Calculated properties

Compound & Case & Theory & Remark & Potential energy V (zero for the slab at rest with the projectile far away) [eV] \\
\hline
fluorinated (-111) surface of monoclinic HfO2 with 18.3 fluorine atoms per square nanometer & one impact of a neutral 75 eV Ar atom, normal incidence, impact parameter 1.14 Å to F (1.0 Å above the top) and 1.30 Å to Hf (0.5 Å below the top), slab at 0 K, at the instant of peak force on the projectile & r²SCAN+rVV10 on r²SCAN geometries & not checked against measurements; one trajectory, not a mean & 25.14 \\
clean β-Si3N4 (0001) surface after reconstruction & one impact of a neutral 5 eV O atom, normal incidence, impact line 1.78 Å from a N atom 0.8 Å below the top and 0.46 Å from a Si atom 1.9 Å below the top, slab at 0 K, at peak force on the projectile & r²SCAN+rVV10 on r²SCAN geometries & not checked against measurements; one trajectory, not a mean & 3.39 \\